Within r2SCAN+rVV10, the HfGeO4(112)/Ag(111) interface (remark: this method failed a lab check: a work of adhesion's change between two substrates) is found to have a work of separation W_sep of 1.28 J m-2, a W_ad (capped at 2γ_metal) of 1.28 J m-2 and an equilibrium contact angle of 88 deg.

Fm-3m RbI(100) on R-3c LaAlO3(11-20) was studied in r2SCAN+rVV10 with HSE06 band edges, where its VBM of RbI relative to LaAlO3 equals 0.72 eV and its CBM of RbI relative to LaAlO3 equals 0.08 eV.

rhombohedral Bi(0001) covered by WC-type MoP(10-10) was studied in r2SCAN+rVV10, where its work of separation W_sep equals 0.68 J m-2, its minimum interfacial distance equals 2.83 Å and its work function difference (MoP minus Bi) equals 1.31 eV.

Within r2SCAN with HSE06 band edges, the BP(001)/TiAl interface (remark: this method failed a lab check: a barrier's change between two contacts on one III–V crystal; this method failed a lab check: a barrier's change between two nitrides or other such compounds on Si or Ge) is found to have a Schottky barrier to the conduction band of 0.91 eV and a Schottky barrier to the valence band of 1.04 eV.

bcc Ta(100) covered by rhombohedral LaAlO3(01-12) was studied in r2SCAN+rVV10 (remark: this method missed its lab check), where its zero-frequency relative permittivity of the film in the normal direction equals 26.2.

the junction between β-Ga1.25Al0.75O3 and β-Ga1.75Al0.25O3, (001) orientation, at the in-plane lattice constant of β-Ga1.25Al0.75O3 was studied in a dielectric-dependent hybrid+SOC, where its CBM of β-Ga1.75Al0.25O3 relative to β-Ga1.25Al0.75O3 equals -0.471 eV, its calculated band gap E_g of β-Ga1.25Al0.75O3 equals 5.937 eV and its calculated band gap E_g of β-Ga1.75Al0.25O3 equals 5.407 eV.

orthorhombic Si2N2O(010) covered by hexagonal ZrB2(10-11) was studied in r2SCAN+rVV10, where its minimum interfacial distance equals 1.57 Å and its interfacial dipole shift equals -0.50 eV.

orthorhombic BaSiN2(010) covered by hexagonal TaB2(0001) was studied in r2SCAN+rVV10 (remark: this method failed a lab check: work of separation), where its work of separation W_sep equals 1.15 J m-2.